Calculated properties

We ran rVV10 on CdI2 (cadmium diiodide) (P-3m1) and found that its hole effective mass (harmonic mean over directions) is 1.653 m_0. When a neutral Al vacancy (7-fold site) in Ca2Al3Si4 (P21) (36-atom cell, from the pure elements) is calculated with r2SCAN+D4 (remark: doubtful), the energy of formation is -0.22 eV. When a Cu_Al center in MoSi2-type Au2Al (I4/mmm) (1 out of 9) is calculated with HSE06, the ΔE_sub is 0.75 eV. When MnFePt3Ni3 (Pmmm) is calculated with SOGGA11, the density of states N(E) averaged over approximately EF ± 0.4 eV is 0.892 states/eV per atom, the spin polarization around the Fermi energy is -12.16 % and the largest local magnetic moment (spin contribution) is 3.437 Bohr magnetons. When an I_Se center (site 1 of 2) in Pd5Se4 (P21/c) (1 out of 16) is calculated with HSE06, the density of states N(E) averaged over approximately EF ± 0.4 eV is 0.349 states/eV per atom. When Ni substituting for Pd in PtPdSi (Pnma) (1 in 8) is calculated with HSE06, the ΔE_sub is 0.89 eV. We ran WC on HfPd12In3 (P4/mmm) and found that its density of states N(E) averaged over approximately EF ± 0.4 eV is 0.642 states/eV per atom. When the KZnP(11-20) surface (P63/mmc) (slab thickness = 4.0 Å) is calculated with PBEsol+D3(BJ), the CBM depth below vacuum is 1.49 eV.